First-principles data

Task: estimate the DFT-r2SCAN result for Y3Ni4Sn4 (space group Immm).
Answer: free-carrier plasma frequency 3.78 eV, r.m.s. Fermi speed 4.15 ×10⁵ m/s, ρλ 14.8 ×10⁻¹⁶ Ω m², lowest plasma frequency ωp 2.73 eV, highest plasma frequency ωp in any direction 4.69 eV and electrical resistivity times electron mean free path (ρ·λ) for transport along the best axis 9.16 ×10⁻¹⁶ Ω m²

Task: estimate the DFT-r2SCAN result for recoil-free γ-ray resonance absorption by antimony-121 in AsAu14Sb (space group Amm2).
Answer: Sb isomer shift δ (vs. InSb) -3.80 mm/s, Sb quadrupole coupling constant 0.78 mm/s, electric field gradient Vzz at Sb -1.77 ×10²¹ V/m² and electric field gradient asymmetry η at the antimony nucleus 0.13

Task: estimate the r2SCAN+rVV10 result for Cs2AuI4 (space group P4/mmm).
Answer: energy above the convex hull 85 meV/atom, cohesive energy (E_coh) 2.61 eV/atom, density 4.68 g/cm3 and formation enthalpy with spin-orbit coupling -1.000 eV/atom

Task: estimate the r2SCAN+rVV10 result for Y4GaTe2Se (space group P2/m).
Answer: average volume per atom 27.0 Å^3/atom

Q: What does r2SCAN+rVV10 give for PbBeF4 (lead fluoroberyllate) (space group Pnma)?
A: The enthalpy of formation is -3.04 eV/atom.

Q: What does DFT-r2SCAN give for Ga2Mg6Sr (space group P4/mmm)?
A: The L* is 89, the CIELAB red-green coordinate a* is 0.00, the CIE b* is 1 and the colour coordinate C* (CIELAB) is 1.

Task: estimate the r2SCAN+rVV10 result for Dy2K2Se6U (space group C2/m).
Answer: enthalpy of formation -1.90 eV/atom

Task: estimate the DFT-r2SCAN result for YMg2Cu2 (space group P21/m).
Answer: electric field gradient Vzz at Y 10.4 ×10²¹ V/m² and electric field gradient asymmetry η at the yttrium nucleus 0.14

Q: What does DFT-r2SCAN give for Pb3SnZr5 (space group P63/mcm)?
A: The average volume per atom is 23.1 Å^3/atom.

Q: What does DFT-r2SCAN give for Ag3AsF12 (space group P-1)?
A: The bulk modulus B is 22 GPa.

Q: What does r2SCAN+rVV10 give for Ho2Sb5 (space group P21/m)?
A: The reflectivity at 450 nm is 54 %, the reflectivity at 550 nm is 54 %, the reflectivity at 633 nm is 55 % and the reflectivity at 650 nm is 54 %.

Q: What does DFT-r2SCAN give for Cu4Si4Y2Zr (space group Immm)?
A: The average Y Bader charge is 1.64 e, the average Zr Bader charge is 1.53 e, the average Cu Bader charge is -0.35 e and the average Si Bader charge is -0.85 e.